First-principles data

an isolated Ge⁰–Cs⁰ atom pair (most stable electronic state found) was studied in scalar-relativistic r2SCAN, where its E(next) − E(lowest) for the electron configurations found at R = 0.3 Å equals 0.33 eV, its E(next) − E(lowest) for the electron configurations found at R = 0.35 Å equals 1 eV, its E(next) − E(lowest) for the electron configurations found at R = 0.4 Å equals 0.42 eV, its E(next) − E(lowest) for the electron configurations found at R = 0.45 Å equals 0.98 eV, its E(next) − E(lowest) for the electron configurations found at R = 0.5 Å equals 0.06 eV and its E(next) − E(lowest) for the electron configurations found at R = 0.6 Å equals 0.62 eV.
an isolated Ga⁰–Ba⁰ atom pair (most stable electronic state found) was studied in scalar-relativistic r2SCAN, where its E(next) − E(lowest) for the electron configurations found at R = 0.3 Å equals 0.40 eV, its E(next) − E(lowest) for the electron configurations found at R = 0.4 Å equals 0.03 eV, its E(next) − E(lowest) for the electron configurations found at R = 0.45 Å equals 0.97 eV, its E(next) − E(lowest) for the electron configurations found at R = 0.5 Å equals 0.81 eV, its E(next) − E(lowest) for the electron configurations found at R = 0.6 Å equals 0.40 eV and its E(next) − E(lowest) for the electron configurations found at R = 0.7 Å equals 0.08 eV.
Within scalar-relativistic r2SCAN, an isolated Li⁰–Co⁰ atom pair (most stable electronic state found) is found to have an E(next) − E(lowest) for the electron configurations found at R = 0.8 Å of 0.86 eV, an E(next) − E(lowest) for the electron configurations found at R = 0.9 Å of 0.23 eV, an E(next) − E(lowest) for the electron configurations found at R = 1 Å of 0.37 eV, an E(next) − E(lowest) for the electron configurations found at R = 1.1 Å of 0.93 eV, an E(next) − E(lowest) for the electron configurations found at R = 1.4 Å of 0.86 eV and an E(next) − E(lowest) for the electron configurations found at R = 1.5 Å of 0.56 eV.
an isolated H⁰–Hf⁰ atom pair (most stable electronic state found) was studied in scalar-relativistic r2SCAN, where its E(next) − E(lowest) for the electron configurations found at R = 1.4 Å equals 0.06 eV.
Within scalar-relativistic r2SCAN, an isolated S⁰–Sr⁰ atom pair (most stable electronic state found) is found to have an E(next) − E(lowest) for the electron configurations found at R = 0.7 Å of 0.07 eV, an E(next) − E(lowest) for the electron configurations found at R = 0.8 Å of 0.78 eV, an E(next) − E(lowest) for the electron configurations found at R = 0.9 Å of 0.67 eV, an E(next) − E(lowest) for the electron configurations found at R = 1 Å of 0.36 eV, an E(next) − E(lowest) for the electron configurations found at R = 1.1 Å of 0.73 eV and an E(next) − E(lowest) for the electron configurations found at R = 1.2 Å of 0.23 eV.
Within scalar-relativistic r2SCAN, an isolated pair of neutral Rh and Ag atoms (lowest electronic state found) is found to have an E(next) − E(lowest) for the electron configurations found at R = 0.45 Å of 0.01 eV, an E(next) − E(lowest) for the electron configurations found at R = 0.5 Å of 0.74 eV, an E(next) − E(lowest) for the electron configurations found at R = 0.6 Å of 0.87 eV, an E(next) − E(lowest) for the electron configurations found at R = 0.7 Å of 0.12 eV, an E(next) − E(lowest) for the electron configurations found at R = 0.8 Å of 0.35 eV and an E(next) − E(lowest) for the electron configurations found at R = 0.9 Å of 0.24 eV.
Within scalar-relativistic r2SCAN, a pair of neutral K atoms in vacuum (most stable electronic state found) is found to have an E(next) − E(lowest) for the electron configurations found at R = 0.2 Å of 0.03 eV, an E(next) − E(lowest) for the electron configurations found at R = 0.25 Å of 0.21 eV, an E(next) − E(lowest) for the electron configurations found at R = 0.3 Å of 0.35 eV, an E(next) − E(lowest) for the electron configurations found at R = 0.35 Å of 0.75 eV, an E(next) − E(lowest) for the electron configurations found at R = 0.5 Å of 0.61 eV and an E(next) − E(lowest) for the electron configurations found at R = 0.6 Å of 0.97 eV.
Within scalar-relativistic r2SCAN, an isolated pair of neutral Mn and Xe atoms (lowest electronic state found) is found to have an E(next) − E(lowest) for the electron configurations found at R = 2.4 Å of 0.62 eV, an E(next) − E(lowest) for the electron configurations found at R = 2.6 Å of 0.76 eV and an E(next) − E(lowest) for the electron configurations found at R = 2.8 Å of 0.91 eV.
Within scalar-relativistic r2SCAN, an isolated pair of neutral Zr and Rh atoms (lowest electronic state found) is found to have an E(next) − E(lowest) for the electron configurations found at R = 1.3 Å of 0.03 eV, an E(next) − E(lowest) for the electron configurations found at R = 1.4 Å of 0.20 eV, an E(next) − E(lowest) for the electron configurations found at R = 1.5 Å of 0.23 eV, an E(next) − E(lowest) for the electron configurations found at R = 1.6 Å of 0.12 eV, an E(next) − E(lowest) for the electron configurations found at R = 1.8 Å of 0.01 eV and an E(next) − E(lowest) for the electron configurations found at R = 2 Å of 0.38 eV.
Within scalar-relativistic r2SCAN, an isolated Sr⁰–I⁰ atom pair (most stable electronic state found) is found to have an E(next) − E(lowest) for the electron configurations found at R = 0.35 Å of 0.80 eV, an E(next) − E(lowest) for the electron configurations found at R = 0.4 Å of 0.87 eV, an E(next) − E(lowest) for the electron configurations found at R = 0.45 Å of 0.84 eV, an E(next) − E(lowest) for the electron configurations found at R = 0.5 Å of 0.51 eV, an E(next) − E(lowest) for the electron configurations found at R = 0.6 Å of 0.52 eV and an E(next) − E(lowest) for the electron configurations found at R = 1 Å of 0.72 eV.
Within scalar-relativistic r2SCAN, an isolated In⁰–Hf⁰ atom pair (most stable electronic state found) is found to have an E(next) − E(lowest) for the electron configurations found at R = 2.6 Å of 0.09 eV.
Within scalar-relativistic r2SCAN, an isolated Br⁰–Re⁰ atom pair (most stable electronic state found) is found to have an E(next) − E(lowest) for the electron configurations found at R = 0.45 Å of 0.59 eV, an E(next) − E(lowest) for the electron configurations found at R = 0.5 Å of 1 eV, an E(next) − E(lowest) for the electron configurations found at R = 0.6 Å of 0.91 eV, an E(next) − E(lowest) for the electron configurations found at R = 0.7 Å of 0.88 eV, an E(next) − E(lowest) for the electron configurations found at R = 0.8 Å of 0.84 eV and an E(next) − E(lowest) for the electron configurations found at R = 0.9 Å of 0.82 eV.
Within scalar-relativistic r2SCAN, an isolated pair of neutral Sn and Hg atoms (lowest electronic state found) is found to have an E(next) − E(lowest) for the electron configurations found at R = 2.2 Å of 0.96 eV, an E(next) − E(lowest) for the electron configurations found at R = 2.4 Å of 0.99 eV and an E(next) − E(lowest) for the electron configurations found at R = 2.6 Å of 0.78 eV.
Within scalar-relativistic r2SCAN, an isolated Fe⁰–Re⁰ atom pair (most stable electronic state found) is found to have an E(next) − E(lowest) for the electron configurations found at R = 0.4 Å of 0.41 eV, an E(next) − E(lowest) for the electron configurations found at R = 0.45 Å of 0.13 eV, an E(next) − E(lowest) for the electron configurations found at R = 0.5 Å of 0.31 eV, an E(next) − E(lowest) for the electron configurations found at R = 0.6 Å of 0.68 eV, an E(next) − E(lowest) for the electron configurations found at R = 0.7 Å of 0.12 eV and an E(next) − E(lowest) for the electron configurations found at R = 0.8 Å of 0.13 eV.
Within scalar-relativistic r2SCAN, an isolated Ti⁰–Mn⁰ atom pair (most stable electronic state found) is found to have an E(next) − E(lowest) for the electron configurations found at R = 1.4 Å of 0.73 eV, an E(next) − E(lowest) for the electron configurations found at R = 1.5 Å of 0.04 eV, an E(next) − E(lowest) for the electron configurations found at R = 1.6 Å of 0.57 eV and an E(next) − E(lowest) for the electron configurations found at R = 1.8 Å of 0.61 eV.
an isolated S⁰–In⁰ atom pair (most stable electronic state found) was studied in scalar-relativistic r2SCAN, where its E(next) − E(lowest) for the electron configurations found at R = 0.3 Å equals 0.16 eV and its E(next) − E(lowest) for the electron configurations found at R = 0.6 Å equals 0.38 eV.
Within scalar-relativistic r2SCAN, an isolated H⁰–V⁰ atom pair (most stable electronic state found) is found to have an E(next) − E(lowest) for the electron configurations found at R = 1 Å of 0.73 eV, an E(next) − E(lowest) for the electron configurations found at R = 1.1 Å of 0.60 eV, an E(next) − E(lowest) for the electron configurations found at R = 1.2 Å of 0.50 eV and an E(next) − E(lowest) for the electron configurations found at R = 1.3 Å of 0.42 eV.
an isolated C⁰–Ne⁰ atom pair (most stable electronic state found) was studied in scalar-relativistic r2SCAN, where its E(next) − E(lowest) for the electron configurations found at R = 0.6 Å equals 0.03 eV, its E(next) − E(lowest) for the electron configurations found at R = 0.7 Å equals 0.94 eV, its E(next) − E(lowest) for the electron configurations found at R = 2 Å equals 0.73 eV, its E(next) − E(lowest) for the electron configurations found at R = 2.2 Å equals 0.39 eV and its E(next) − E(lowest) for the electron configurations found at R = 2.4 Å equals 0.21 eV.
Within scalar-relativistic r2SCAN, an isolated Be⁰–V⁰ atom pair (most stable electronic state found) is found to have an E(next) − E(lowest) for the electron configurations found at R = 2 Å of 0.24 eV.
Within scalar-relativistic r2SCAN, an isolated Rb⁰–Hf⁰ atom pair (most stable electronic state found) is found to have an E(next) − E(lowest) for the electron configurations found at R = 2.6 Å of 0.28 eV, an E(next) − E(lowest) for the electron configurations found at R = 2.8 Å of 0.28 eV and an E(next) − E(lowest) for the electron configurations found at R = 3 Å of 0.30 eV.
an isolated C⁰–F⁰ atom pair (most stable electronic state found) was studied in scalar-relativistic r2SCAN, where its E(next) − E(lowest) for the electron configurations found at R = 0.7 Å equals 0.08 eV.
an isolated Pd⁰–W⁰ atom pair (most stable electronic state found) was studied in scalar-relativistic r2SCAN, where its E(next) − E(lowest) for the electron configurations found at R = 1 Å equals 0.38 eV, its E(next) − E(lowest) for the electron configurations found at R = 1.1 Å equals 0.05 eV, its E(next) − E(lowest) for the electron configurations found at R = 1.2 Å equals 0.27 eV, its E(next) − E(lowest) for the electron configurations found at R = 1.3 Å equals 0.03 eV, its E(next) − E(lowest) for the electron configurations found at R = 1.4 Å equals 0.18 eV and its E(next) − E(lowest) for the electron configurations found at R = 1.5 Å equals 0.18 eV.
Within scalar-relativistic r2SCAN, an isolated Ne⁰–Hg⁰ atom pair (most stable electronic state found) is found to have an E(next) − E(lowest) for the electron configurations found at R = 1.1 Å of 0.89 eV and an E(next) − E(lowest) for the electron configurations found at R = 1.2 Å of 0.09 eV.
Within scalar-relativistic r2SCAN, an isolated Ne⁰–Nb⁰ atom pair (most stable electronic state found) is found to have an E(next) − E(lowest) for the electron configurations found at R = 0.2 Å of 0.67 eV, an E(next) − E(lowest) for the electron configurations found at R = 0.25 Å of 0.74 eV, an E(next) − E(lowest) for the electron configurations found at R = 0.3 Å of 0.39 eV, an E(next) − E(lowest) for the electron configurations found at R = 0.35 Å of 0.19 eV, an E(next) − E(lowest) for the electron configurations found at R = 0.4 Å of 0.15 eV and an E(next) − E(lowest) for the electron configurations found at R = 0.45 Å of 0.18 eV.